| formula | functional | remark | log10 of an upper bound on the high-pressure rate constant in s⁻¹ (200 °C) | log10 of an upper bound on the high-pressure rate constant in s⁻¹ (300 °C) | log10 of an upper bound on the high-pressure rate constant in s⁻¹ (400 °C) |
|---|---|---|---|---|---|
| the gas-phase reaction In(OH)3 → In(OH)2 + OH | a collision-limit estimate on ωB97M(2)//PBE0-D3(BJ) | not checked against measurements | -20.6 | -13.9 | -9.2 |
| gas-phase reaction BMe2(SiMe3) → BMe2 + SiMe3 | a collision-limit estimate on CCSD(T)//PBE0-D3(BJ) | not checked against measurements | -20.2 | -13.4 | -8.6 |